- atomic B on the Si/Ti-terminated C54-TiSi2(131) surface, axes chosen so that a < b < c, 1.4 boron atoms per square nanometre, energetically most favourable site: r2SCAN+rVV10 on rescaled rev-vdW-DF2 geometries (remark: the same calculation in rev-vdW-DF2 missed its lab check on pure metals) adsorption energy for BH3(g) + * → B* + 3/2 H2(g) (negative if exothermic) -0.80 eV
- clean GaAs(001)-c(4×4)α, reaction InCl(g) → InCl* (adsorption of a growth species), 1.28 nm² cell: HSE06-D3(BJ)//r2SCAN+rVV10 (remark: not checked against measurements; includes a rearrangement of the surface) adsorption energy E_ad (more negative means stronger binding) -1.87 eV